| Crystal | Symmetry | System | Method | Remark | Result |
|---|---|---|---|---|---|
| gas-phase reaction BiH2(tBu) → BiH + isobutane | - | - | transition-state theory on ωB97M-V//PBE0-D3(BJ) | not checked against measurements; the products need a change of spin | log10 of the first-order rate coefficient at the high-pressure limit, in s⁻¹, at 200 °C -3.1; log10 of the first-order rate coefficient at the high-pressure limit, in s⁻¹, at 300 °C -0.2; log10 of the first-order rate coefficient at the high-pressure limit, in s⁻¹, at 400 °C 1.8 |
| underdense amorphous InGaZnO<sub>4</sub> of density 5.24 g/cm³ | - | O atom (bonded to 1 In and 3 Zn; to 2 In and 1 Zn without the defect; 2.52 Å from the defect) at an O vacancy (charge +2; the missing O was bonded to 1 Ga and 2 Zn; nearest metals Zn at 2.1 Å, Zn at 3.1 Å, Zn at 3.3 Å, Zn at 3.4 Å and In at 3.4 Å) | DFT-r2SCAN | not checked against measurements; a learned potential made the glass; includes a lasting rearrangement of the glass; without the cell's charged background, about 0.2 eV higher per unit of positive charge; with the core hole its sign may differ | initial-state O 1s core-level shift (CLS) from the mean O binding energy in the defect-free film 0.94 eV; O 1s binding energy shift without final-state effects, relative to the same atom in the absence of the defect 1.12 eV |
| amorphous In-Zn oxide (In:Zn = 2:1) | - | O atom (neighbours In at 2.08 Å (which has 6 O), In at 2.10 Å (5 O), In at 2.23 Å (3 O); 2.43 Å from the defect) at an O vacancy holding one H (charge -1; as H on metal; the missing O was bonded to 3 In; nearest metals In at 1.5 Å, In at 2.1 Å, In at 2.4 Å, Zn at 2.4 Å and In at 3.6 Å) | HSE06 ΔSCF on r2SCAN geometries | not checked against measurements; a learned potential made the glass; it may ionize in a larger cell; metals trap two of the electrons, and in HSE06 such forms are almost never as stable as charge +1; includes a lasting rearrangement of the glass; without the cell's charged background, about 0.2 eV higher per unit of positive charge | O 1s core-level binding energy shift relative to the O average in the defect-free film -0.68 eV |
| Σ33 (118)[1-10] symmetric tilt grain boundary in fcc Al | - | - | DFT-r2SCAN | - | nearest-neighbor Al-Al distance (shortest) 2.53 Å |
| V_O + H near the interface of a-Al<sub>2</sub>O<sub>3</sub> on a-InGaZnO<sub>4</sub> | - | z = 2.0 Å into amorphous Al<sub>2</sub>O<sub>3</sub>, with z = 0 at interface 2 | HISS | one site in one model; shallow levels aren't counted; the passivant doesn't stay bonded at the defect; a nearby site is lower; a lower state of another sort isn't counted; includes a wider rearrangement of the stack | most stable charge state over the full E<sub>F</sub> range of the a-InGaZnO<sub>4</sub> bandgap 3 e |
| HfZrO4 | P-1 | Mg on Hf's site, an ordered alloy | DD-RSH-CAM | this charge state isn't settled | shortest Mg–O bond length, q = -2 2.04 Å; magnitude of the Mg displacement from its lattice site for defect charge -2 0.09 Å |
| clean (111) surface of copper | - | reaction MeSH → SMe* + H* (by S-H scission; MeSH = methanethiol), lateral cell area: 0.88 nm² | optB88-vdW//r2SCAN+rVV10 | not checked against measurements | reaction energy to the adsorbed products, relative to the separated reactants -1.13 eV |
| an O vacancy in a stack of amorphous Al2O3 between Mo(110) electrodes with 6.2 more O per nm² | - | 9.6 Å from the electrode's outer plane at interface 2, in the amorphous Al2O3, at a site bonded to 3 Al, 8.9×10¹³ per cm² | LAK | one site in one model; includes a wider rearrangement of the stack; not checked against measurements | E<sub>form</sub> (E<sub>F</sub> = electrode Fermi level, μ referenced to molecular O<sub>2</sub>) 6.43 eV; ΔE(O at this site → O interstitial inside the metal electrode), negative if downhill 5.41 eV; energy change on moving this site's O atom to the closer interface (negative if energetically favorable) 2.37 eV |
| CoSi<sub>2</sub>(111) without adsorbates, its outer trilayer consisting of one Co plane between two Si planes | - | F atom (bonded to Si of the surface; one of 3 alike) of reacted ClF3 (split into Cl (on Si) and 3 × F (on Si)), surface coverage 0.91 nm⁻² | RPBE ΔSCF on r2SCAN+rVV10 geometries | its lab check passed, but had no case like this; other products may be lower | BE(F 1s) relative to the Fermi edge with single-line experimental calibration 685.00 eV |
| amorphous Al<sub>2</sub>O<sub>3</sub> film surface with an areal OH density of 7.2/nm² | - | Mo(CO)6 adsorbed on a full inhibitor layer of isopropanol (bound by iPrOH + OH* → C3H7O* + H2O; 3.6 per nm²), less one molecule per cell,, lateral cell area: 1.11 nm² | rev-vdW-DF2//r2SCAN+rVV10 | not checked against measurements; one patch of a glass that a learned potential made; the slab has a lower form | molecular adsorption energy (negative if bound) -0.49 eV |
| an adatom of O on free-standing monolayer 1T-SnSe2 | - | - | rev-vdW-DF2 | the same atoms are lower as another defect; such values missed their lab check | (0/2+) thermodynamic transition level above the valence band edge -0.31 eV; (0/2+) thermodynamic transition level below the conduction band edge 1.03 eV; absolute (+2/0) transition level (vacuum level = 0) -6.49 eV |
| beta-Ga<sub>2</sub>O<sub>3</sub> | - | Ga vacancy, charge -2, spin 1/2, on the Ga site with 4 O at a mean 1.84 Å, about Cs symmetry, nucleus: Ga with 6 O at 1.87 to 2.21 Å, part of the defect, 6.55 Å from the atom with the most spin | DD-PBE0 on HSE06 geometries | the state is in doubt | ⁶⁹Ga nuclear quadrupole coupling eQV_zz/h -38.2 MHz; Voronoi spin population of the atom 0.000 electrons |
| gaseous Ru(O)H | - | name: hydridooxoruthenium | binary-encounter-Bethe (BEB) theory on Hartree-Fock orbitals with an ωB97M-V threshold | not checked against measurements; Hartree-Fock's electronic state may differ from DFT's | 10 eV total electron ionisation (EI) cross-section 0.0896 Å²; 12 eV total electron ionisation (EI) cross-section 0.320 Å²; 15 eV total electron ionisation (EI) cross-section 1.05 Å²; 20 eV total electron ionisation (EI) cross-section 2.52 Å²; 30 eV total electron ionisation (EI) cross-section 4.51 Å²; 50 eV total electron ionisation (EI) cross-section 6.12 Å² |
| Ru<sub>80</sub>N<sub>20</sub> (amorphous) | - | quenched from the melt, no thermal motion | PBEsol + Kubo-Greenwood | the same calculation in r2SCAN missed its lab check on glasses; a learned potential made the glass | ρ<sub>res</sub> 107 μΩ-cm |
| one Pd atom on free-standing monolayer 1H-TaS2 with two S vacancies, one in each face and as close as they can be | - | - | RPBE on rev-vdW-DF2 geometries | not checked against measurements; leaving the opening costs more | trans-sheet penetration energy barrier measured from the as-landed position 1.48 eV |
| indium zinc oxide (amorphous, 1 In per 2 Zn) | - | Zn atom (neighbours O at 1.97, 1.97, 1.99 and 2.01 Å; nearest metal Zn at 2.75 Å; 2.27 Å from the defect) at interstitial H (charge 0; as H on metal; nearest metals Zn at 1.7 Å, In at 2.0 Å, Zn at 2.3 Å, In at 2.8 Å and In at 2.9 Å) | DFT-r2SCAN | a learned potential made the glass; the structure isn't a minimum in HSE06; this form is never the stable one in HSE06 | spin-up minus spin-down s-electron count in the atomic PAW sphere -0.002 electrons; p-electron spin moment of the atom within its PAW sphere -0.003 electrons; d-projected spin population within the atomic PAW sphere 0.006 electrons |
| AlCl2I on Al/Ir-terminated IrAl(110) | - | - | detailed balance with unit sticking on RPBE//rev-vdW-DF2 | the same calculation in rev-vdW-DF2 missed its lab check on binding energies | log10(k<sub>d</sub>/s⁻¹) for desorption at 200 °C 1.1; log10(k<sub>d</sub>/s⁻¹) for desorption at 300 °C 3.9; log10(k<sub>d</sub>/s⁻¹) for desorption at 400 °C 5.8 |
| β-Si<sub>3</sub>N<sub>4</sub> | P6<sub>3</sub>/m | substitutional Hf impurity at the Si site, total magnetic moment 1 μB for q = -1 and 0 μB for q = -2 | DD-r2SCAN | - | (2−/−) thermodynamic transition level above the valence band edge 5.72 eV; (2−/−) thermodynamic transition level below the conduction band edge 1.23 eV |
| Ti(CH<sub>3</sub>)(NH<sub>3</sub>)Cl<sub>3</sub>* → Ti(NH<sub>3</sub>)Cl<sub>3</sub>* + CH<sub>3</sub>* on N/Ti-terminated TiN(100) | - | - | harmonic transition-state theory on RPBE//rev-vdW-DF2 | - | log10 of the rate constant of the forward reaction in s⁻¹ at 200 °C -0.6; log10 of the rate constant of the forward reaction in s⁻¹ at 300 °C 1.8; log10 of the rate constant of the forward reaction in s⁻¹ at 400 °C 3.4; log10 of the reverse rate constant in s⁻¹ at 300 °C, per site at unit coverages 5.9 |
| BaHg | Pm-3m | r2SCAN structure | LAK | - | ballistic conductance per unit area across the (001) plane 0.490 ×10¹⁵ S/m²; ballistic conductance per unit area across the (110) plane 0.526 ×10¹⁵ S/m²; ballistic conductance per unit area across the (111) plane 0.551 ×10¹⁵ S/m² |
| diffusion of the Al vacancy in bulk NiAl | - | - | r2SCAN+rVV10 | the same calculation in r2SCAN missed its lab check | migration energy barrier 2.06 eV |
| HfF<sub>4</sub> on Ta-ended bare θ-TaN(0001) | - | coverage 1.12 per nm², reacted: split into HfF3 (on Ta) and F (on Ta), 1 Hf-F bond opened | vdW-DF2 | the same calculation in r2SCAN+rVV10 missed its lab check; the surface is metastable, as it has a lower form; other products may be lower | reaction energy for chemisorption from the gas, with reaction at the surface (negative = exothermic) -1.90 eV |
| reaction [Hf(C<sub>2</sub>H<sub>5</sub>NO<sub>2</sub>)(OH)<sub>4</sub>(H<sub>2</sub>O)] + C<sub>2</sub>H<sub>5</sub>NO<sub>2</sub> ⇌ [Hf(C<sub>2</sub>H<sub>4</sub>NO<sub>2</sub>)<sub>2</sub>(OH)<sub>2</sub>(H<sub>2</sub>O)] + 2 H<sub>2</sub>O in aqueous solution | - | ligand, in any protonation state: glycinate | ωB97M-V/C-PCM//B3LYP-D4 with no outer waters | not checked against measurements, and ωB97M-V/SMD's mean absolute error on binding constants is 8.1 log units | log K at 25 °C 9.8 |
| (210) AlMo<sub>3</sub> surface | Pm-3n | outer planes as cut: Mo/Al/Mo/AlMo4 at depths of 0.0/0.6/1.1/1.7 Å | RPBE//rev-vdW-DF2 | not checked against measurements | γ<sub>surf</sub> (at mid-range chemical potentials) 2.62 J m⁻² |